DFT results

According to HSE06 hybrid DFT, isolated tungsten adatom on an unsupported 2H-MoSe₂ monolayer (remark: the same atoms are lower as another defect; such sites, shapes and spins missed their lab check) has a height of tungsten above the surface atomic plane of the 2D layer (charge state +1) of 0.03 angstrom, a Bader (QTAIM) charge of the W atom, q = +1 of 0.80 e, a W–Mo bond length to the nearest neighbor (q = 0) of 2.30 angstrom, a Bader (QTAIM) charge of the W atom, q = 0 of 0.78 e, a total magnetic moment (spin only) in charge state -1 of 1 Bohr magnetons and a W–Mo bond length to the nearest neighbor (q = -1) of 2.27 angstrom.